Computed values

compound; symmetry; case; method; remark; substitutional energy [eV]
TiAlC2; R-3m; B substituting for C, 1 in 14; MACE-MPA-0 (machine-learned potential); -; 1.0
SiO2; P6322; Ga substituting for Si, 1 in 12; DFT (PBE); doubtful; 5.6
alpha-strontium disilicide; -; Al atom occupying a Si lattice site, on 1 of 16 sublattice sites; PET-MAD-S 1.6 (machine-learned potential); -; 0.1
tetragonal Os2CsO6; I41/amd; Rb atom occupying a Cs lattice site, on 1 of 4 sublattice sites; MACE-MPA-0 (machine-learned potential); -; 0.1
Ge3Si5; Pm; P substituting for Si (site 1 of 5), 1 in 20; DFT (PBEsol); -; 0.3
monoclinic ZnMgO2; Cm; In atom occupying a Zn lattice site, -1.5% biaxial strain in the (10-10) plane (cubic {211}), 1 in 9 substituted; r2SCAN+D3(BJ); doubtful: it includes the strain energy of another functional's geometry; 1.5
cubic rubidium; Im-3m; K substitutional, on 1 of 32 sublattice sites; r2SCAN meta-GGA; -; 0.0
niobium ditelluride; -; Ta atom occupying a Nb lattice site in a sheet, on 1 of 12 sublattice sites; PET-OMAD-S (machine-learned potential); -; 0.3